zinc blende ZnO with Li on 8.33% of the cation sites and Sc on 8.33% of the cation sites, stress-free, one quasi-random Zn40Li4Sc4O48 cell by r2SCAN+rVV10 => effective coordination number of Zn 4.0, mean bond length of Zn 1.965 Å, effective coordination number of Sc 4.0, mean bond length of Sc 1.981 Å, effective coordination number of Li 3.9, mean bond length of Li 1.962 Å
Cd-doped layered hexagonal ZnS (16.7% of cation sites, layers held flat), cell and ions relaxed to zero stress, single Zn40Cd8S48 SQS cell by r2SCAN+rVV10 => effective coordination number of Zn 3.3, mean bond length of Zn 2.309 Å, effective coordination number of Cd 4.2, mean bond length of Cd 2.550 Å, effective coordination number of S 3.4, mean bond length of S 2.338 Å